Simulation summary

| formula | space group | functional | hole mass (harmonic mean over directions) [m_e] | shear modulus (Hill average) [GPa] | Young's modulus (Hill average) [GPa] | Poisson's ratio (Hill average) | longitudinal speed of sound in a polycrystal [km/s] |
|---|---|---|---|---|---|---|---|
| KTlInNbTe4 | I222 | DFT-PBEsol | 0.408 | 5.22 | 14.30 | 0.369 | 2.085 |